r2SCAN gives MgZr₄Ag (space group P4/mmm) a worst-axis resistivity scaling figure of merit ρ0 × λ of 21.2 ×10⁻¹⁶ Ω m².